We ran HISS on regular hafnium-oxygen bond near the interface of amorphous HfO2 on amorphous SiO2 (2.1 Å into the amorphous HfO2 from interface 1, total charge 0, reaction: Hf-O + H2 → Hf-H + H-O) (remark: one path at one site in one model; not checked against measurements) and found that its energy of the initial state relative to the neutral site alone and H2 in the gas is 0.36 eV, its energy of the transition state relative to the neutral site alone and H2 in the gas is 2.35 eV and its energy of the final state relative to the neutral site alone and H2 in the gas is 2.01 eV. We ran r2SCAN+rVV10 on near-interface oxygen vacancy in a-SiO2/a-InGaZnO4, structural model 2 (1.8 Å into the amorphous SiO2 from interface 1, total charge 0, reaction: Si-Si + H2 → Si-H + H-Si) (remark: one path at one site in one model; not checked against measurements) and found that its energy of the initial state relative to the neutral site alone and H2 in the gas is -0.01 eV, its energy of the transition state relative to the neutral site alone and H2 in the gas is 1.54 eV and its energy of the final state relative to the neutral site alone and H2 in the gas is -1.85 eV.